## HfZrTiSe6 (space group P312, No. 149), 2D form, N = 2 layers
vdW-DF-cx results
remark: doubtful
vacuum work function: 5.35 eV

## WS2, V substituting for W in a sheet, 8.33% V
DFT-LDA results
vacuum work function: 5.91 eV

## TiSe, (100) film, about 10 Å thick, with S for the outermost Se
MS2 results
vacuum work function: 4.73 eV

## Ta (space group Im-3m), (110) surface, 14.1 Å film
DFT (PBE) results
vacuum work function: 4.74 eV
measured: work function 4.76 eV (bcc, (110) face, mean of published values)

## (010) CoNiB surface (space group Ima2, No. 46), slab thickness = 9.8 Å
r2SCAN meta-GGA results
remark: doubtful
vacuum work function: 3.92 eV

## Pt2GeSi (space group Pmma), (100) surface, 5.0 Å film
DFT-LDA results
vacuum work function: 5.12 eV

## WMo2S2Se4, neutral missing Mo atom (next to 6 Se) in a sheet, 27 atoms/cell
DFT-LDA results
remark: doubtful
vacuum work function: 5.35 eV

## alpha-B (space group R-3m), (0001) surface, 8.3 Å film
DFT (PBE) results
vacuum work function: 4.86 eV
measured: B (phase not stated): work function 4.5 eV (photoelectric)